DD-PBE0 on HSE06 geometries run on monoclinic HfO2 (space group P21/c), La on Hf's site next to Lu on Hf's site, charge -1, spin 1/2, about C1 symmetry, nucleus: Lu with 7 O at 2.13 to 2.47 Å, part of the defect, 2.14 Å from the atom with the most spin (remark: this charge is never the stable one; the isotropic part lacks core polarization) finished: ¹⁷⁵Lu isotropic hyperfine coupling constant A_iso = -54.5 MHz, anisotropic ¹⁷⁵Lu hyperfine constant b (A∥ = a + 2b) = 3.40 MHz